First-principles data

NiO6V2, 2D form, under an in-plane biaxial strain of +1% | PBEsol+U | mean electron effective mass 1.11 electron masses
cubic F3Sb in Fm-3m, no. 225 | DFT-LDA (remark: without LO-TO splitting) | highest zone-center phonon frequency 373 cm⁻¹
monoclinic AlGa2N2Sb in Cm, no. 8 | PET-MAD-S 1.6 (machine-learned potential) | formation energy -0.42 eV per atom
Zn4S3Se in P3m1 | Stillinger-Weber (force field) | volume 20.6 Å³ per atom
Ca2FeVO6 in P4/mmm | PET-OMat-S (machine-learned potential) | lowest optical phonon at the zone centre (negative if imaginary) -260.6 cm⁻¹
tetragonal Hf2NbO8Ti in P-42m, no. 111, (001) biaxial strain, ε = +1.5% | DFT (PBEsol) | lattice constant a 5.109 Å
rhombohedral ordered Cd0.5Zn0.5SiO3 in R3, no. 146 | DFT (PBEsol) | mean electron effective mass 0.32 electron masses
trigonal Cu2InO4Sc in P-3m1, no. 164, (0001) biaxial strain, ε = +3% | r2SCAN meta-GGA (remark: doubtful) | energy relative to the unstrained cell 14.67 meV/atom
orthorhombic Cd3Pt3SbSn in Pmm2, no. 25, at the lattice parameters of Pt3Zn3SnSb | DFT (PBE) | mean distance to the nearest neighbour 2.728 Å | mean distance from the Cd site to its 12 nearest neighbours 2.927 Å
monoclinic GeHf2O6 in C2, no. 5 | mBJ (remark: doubtful) | hole mass (harmonic mean over directions) 4.517 m_e
CrWO5 in P4/n | PBE+U | largest spin moment on one atom 2.480 μB
monoclinic O10Si3Zr2 in C2, no. 5 | r2SCAN meta-GGA | volume 27.4 Å³ per atom
orthorhombic NbO8TiZr2 in C222, no. 21 | DFT (PBEsol) (remark: doubtful) | density of states within about 0.4 eV of the Fermi level 0.313 states/eV per atom | spin polarisation near the Fermi level 29.32 % | largest spin moment on one atom 0.197 μB
CuBiNCl in R3m | WC (remark: doubtful: the gap is so narrow that the bands may be inverted) | hole mass (harmonic mean over directions) 0.811 m_e
rhombohedral ordered Ge0.25Si0.75 in R3m, no. 160, +2.4% (0001) biaxial strain, out-of-plane dimension fixed | GFN1-xTB (tight binding) | lowest optical phonon at the zone centre (negative if imaginary) 82.82 cm⁻¹
hexagonal CuO2Sc in P-6m2, no. 187, under 2.5 GPa pressure | DFT (PBEsol) | lattice constant a 3.598 Å | lattice constant c 4.226 Å | density 4.925 g/cm³ | mean distance to the nearest neighbour 2.077 Å | shortest distance from Sc to its first shell of neighbours 2.077 Å | longest distance from Sc to its first shell of neighbours 2.113 Å
ZrSi2C3 in P63mc | PET-MAD-S 1.6 (machine-learned potential) (remark: without LO-TO splitting) | highest zone-center phonon frequency 860 cm⁻¹
AuCu3-type Sn3Y in Pm-3m, no. 221, uniaxial strain ∥ [111]: -1.2% | r2SCAN meta-GGA | mean Fermi velocity 7.581 10⁵ m/s | energy relative to the unstrained cell 0.842 meV/atom | uniaxial stress, positive in tension -0.809 GPa
orthorhombic Ge6NbTa2 in C222, no. 21, (010) biaxial strain, ε = +1% | WC | density of states within about 0.2 eV of the Fermi level 0.388 states/eV per atom
tetragonal Br6CdPbRb2 in P4/mmm, no. 123 | PET-MAD-S 1.6 (machine-learned potential) | elastic constant C44 5.25 GPa
orthorhombic GeNbSiTi in Pmmm, no. 47 | RPBE | density of states within about 0.2 eV of the Fermi level 0.507 states/eV per atom
TiYAl2O6 in P-3m1 | DFT (PBE) | volume 11.1 Å³ per atom
Pb3HfTi2O9 in P4/mmm | MACE-MPA-0 (machine-learned potential) (remark: without LO-TO splitting) | highest zone-center phonon frequency 767 cm⁻¹
SnNb2O6 in R3 | DFT (PBEsol) | computed band gap 2.15 eV [experimental value: SnNb2O6 (C2/c): optical gap = 2.3 eV (powder, diffuse reflectance)]
rhombohedral C2TaTi in R-3m, no. 166, (0001) biaxial strain, ε = +3% | PET-OMat-S (machine-learned potential) | energy relative to the unstrained cell 32.73 meV/atom | mean in-plane stress, positive in tension 15.73 GPa
monoclinic ordered W0.4Mo0.6 in C2/m, no. 12, uniaxial strain ∥ [100]: +1.5% | SevenNet-0 (machine-learned potential) | energy relative to the unstrained cell 0.333 meV/atom | uniaxial stress, positive in tension 0.269 GPa
antifluorite Li2Se in Fm-3m | PET-OMat-S+D3(BJ) (machine-learned potential) (remark: without LO-TO splitting) | highest zone-center phonon frequency 373 cm⁻¹
hexagonal AgAuBa2Bi2 in P-6m2, no. 187, uniaxial strain ∥ [0001]: -1% | PET-OMat-S (machine-learned potential) | volume 33.9 Å³ per atom
orthorhombic CoNiPt2 in Cmmm, no. 65, (100) biaxial strain, ε = +0.75% | DFT (PBEsol) (remark: not the ground state) | net magnetic moment 0.00 μB per atom
orthorhombic CoCuNi in Imm2, no. 44 | DFT (PBEsol) | lattice constant a 2.462 Å | lattice constant b 3.517 Å | lattice constant c 7.411 Å | density 9.373 g/cm³ | mean distance to the nearest neighbour 2.450 Å
rock-salt PbSe in Fm-3m, no. 225, +1.6% (001) biaxial strain, out-of-plane dimension fixed | r2SCAN meta-GGA | hole mass (harmonic mean over directions) 0.151 m_e | energy relative to the unstrained cell 6.141 meV/atom | mean in-plane stress, positive in tension 2.034 GPa [experimental value: unstrained PbSe (Fm-3m): hole mass = 0.34 m_e (300 K)]
tetragonal PtSi in P4/nmm, no. 129 | r2SCAN meta-GGA | density of states within about 0.2 eV of the Fermi level 0.123 states/eV per atom | shear modulus (Hill average) 87.14 GPa | Young's modulus (Hill average) 227.7 GPa | Poisson's ratio (Hill average) 0.306 | longitudinal speed of sound in a polycrystal 4.947 km/s | transverse speed of sound in a polycrystal 2.614 km/s